Calculated properties

Compound; Symmetry; Method; Result
Mg2Ag3Al2; C2/m; r2SCAN; ΔH_f -0.08 eV per atom
ZrMn11B; P1; r2SCAN; ΔH_f 0.01 eV per atom
PdIn6Sn2; Amm2; r2SCAN; density of electronic states at ε_F 0.43 per eV per atom
NaSrP; P-62m; r2SCAN+rVV10; "phosphorus 3p occupation number per atom 4.9; centroid of the occupied P 3p PDOS (E_VBM = 0) -1.07 eV"
LaSc2Fe; P4/mmm; r2SCAN; "abs(C_Q) for Sc 2.43 MHz; highest zero-field quadrupole resonance frequency of the Sc nuclei 0.521 MHz; V_zz(Fe) 2.97 ×10²¹ V/m²; EFG asymmetry (Fe) 0.00"
MnCu3Au12; P4/mmm; r2SCAN; density of states at the Fermi energy including spin-orbit interaction 0.32 per eV per atom
LiAg2VS4; I-42m; r2SCAN; VB1–VB2 splitting 0.30 eV
YRh3Ge2; Imma; r2SCAN; "real part of the relative permittivity at 633 nm -3.7; imaginary dielectric function ε_2(633 nm) 21"
Ba2InBiO; P2_1/m; r2SCAN+rVV10; ΔH_f -1.58 eV per atom
Cs4Mo5O15(P2O7); C2221; r2SCAN shifted to the HSE06 gap; "optical absorption edge at 1 μm⁻¹ (direct transitions only) 4.88 eV; theoretical onset energy in excess of the band gap E_g 0.09 eV; optical absorption edge at 10 μm⁻¹ (direct transitions only) 5.19 eV; α_direct at λ = 589 nm 0.00 per μm; theoretical maximum power conversion efficiency of a 0.5 μm thick solar cell from direct absorption 0.0 %"
Sc2PdGa2; P4/mbm; r2SCAN; "V_zz(Sc) -2.73 ×10²¹ V/m²; EFG asymmetry (Sc) 0.37; abs(C_Q) for Sc 14.5 MHz; highest zero-field quadrupole resonance frequency of the Sc nuclei 3.07 MHz; V_zz(Pd) 7.29 ×10²¹ V/m²; EFG asymmetry (Pd) 0.00"
Tl3(SeH)4; P-1; r2SCAN+rVV10; density of electronic states at ε_F 0.15 per eV per atom